First-principles data

## K2LiVO4 (P2_1/c)
GGA-PBEsol results
bulk modulus: 34 GPa